With DFT (PBEsol), we obtain for substitutional Si on the Hf site in the W(110)/m-HfO2(010)/W(110) metal–insulator–metal stack (2.8 Å from the electrode's outer plane at interface 1, at a site bonded to 5 O, 9.4×10¹³ per cm²) (remark: one site in one model; includes another atom's leaving its site; not checked against measurements) an energy of formation with respect to silicon and hexagonal close-packed hafnium, evaluated at the electrode Fermi level of 2.43 eV.
Calculations on Si–O bond cleavage in SiF3-OAs(OH)2 (a cluster model of As-doped oxide) by HF2⁻ in aqueous solution (3 further explicit waters, etchant at 1 mol/L, associative path) with LC-ωPBE-D3(BJ)/SMD//B3LYP-D4 (remark: this method missed its lab check; the change with temperature is unreliable) yield a log10 of the reaction rate per bond in 1/s from the Eyring equation at 80 °C with 1 M etchant of 6.4.